Computed values

| Crystal | Case | Theory | Remark | A_iso(⁷⁵As) [MHz] | ⁷⁵As anisotropic hyperfine constant b (A∥ = a + 2b) [MHz] |
|---|---|---|---|---|---|
| zinc-blende GaAs | (Si_Ga + O_As) complex, charge +1, spin 1/2, about C1 symmetry, nucleus: As with 4 Ga at 2.44 to 2.46 Å, 2.46 Å from the atom with the most spin | r²SCAN on HSE06 geometries | this charge is never the stable one; the isotropic part lacks core polarization; in a test radical the isotropic part was over 25% off the all-electron value | 85.6 | 16.5 |